Mn2TaC2 [R-3m] by DFT (PBEsol) -> largest site-resolved magnetic moment 1.62 Bohr magnetons, saturation magnetic polarisation J_s 0.80 T, magnitude of the spin polarisation of the Fermi-level density of states 10 %, energy by which FM order is favored over the best competing order 56 meV per magnetic atom